Calculated properties

| Crystal | Symmetry | Method | Average volume per atom [Å³ per atom] |
|---|---|---|---|
| rhombohedral U2Li9S8 | R-3m | r2SCAN | 19 |